Task: estimate the PBEsol+DMFT result for tetragonal Cu1 O4 Pt1 in I41md, No. 109.
Answer: largest local d moment surviving at long times in the paramagnet 0.029 Bohr magnetons, max. d-shell μ_inst 0.520 Bohr magnetons and quasiparticle mass enhancement 1/Z 1.006